DFT results

r²SCAN predicts that the (001) surface of AgReO4 [I41/a] (11.6 Å film) has a surface energy per unit area of 0.3 J/m². LDA (VWN) predicts that WMo2C3 [P-6m2] has a D(E) averaged from about 0.4 eV below to about 0.4 eV above E_F of 0.217 states/eV per atom. GGA-PBEsol gives LaCuOTe [P4/nmm] a formation energy from the elements of -1.9 eV atom⁻¹. PBE+D3(BJ) gives SbI3Cl5F3 [P1] (remark: doubtful: the cell and its end members may not have kept one structure) a mixing energy relative to SbI3Cl8 and SbI3F8 in the P-1 structure of 26.75 meV atom⁻¹. GGA-PBEsol gives LaYTa2O8 [C2] a unit-cell edge length a of 7.056 Å, a b-axis length of 11.13 Å and a c of 5.085 Å. LDA gives the (11-20) face of NaAgClBr [R3m] (8.1 Å film) a VBM depth below vacuum of 5.7 eV. MACE-MPA-0+D3(BJ) (machine-learned potential) predicts that a sheet of In2SeS [P-3m1] (1 layer) has a formation energy from the elements of -0.5 eV atom⁻¹. GGA-PBE gives CsRbCd2Br6 [Fm-3m] (remark: doubtful) a hole effective mass m_h* harmonically averaged over directions of 0.483 m₀. GGA-PBE gives the (010) face of PtNiGe2 [P21/m] (5.5 Å film) a surface energy per unit area of 1.2 J/m². GGA-PBEsol predicts that B_{N} (next to 3 Ti and 3 W) in Ti2TaWN4 [P3m1] (1 in 16) has a D(E) averaged from about 0.4 eV below to about 0.4 eV above E_F of 0.436 states/eV per atom. GGA-PBE predicts that the (11-20) face of rosiaite-type PbSb2O6 (5.4 Å film) has a VBM depth below vacuum of 6.9 eV. WC gives a two-dimensional structure of Ta3PtS8 (remark: doubtful: it includes the strain energy of another functional's geometry) an enthalpy of mixing from the two-dimensional end members TaS2 and PtS2 of the same structure type of 99.11 meV atom⁻¹.